According to spin-polarised G0W0@r2SCAN, MnFeH4 [No. 1] (start: r²SCAN) has a margin from the conduction edge up to the lowest empty d level by G0W0 from r2SCAN of 0.00 eV.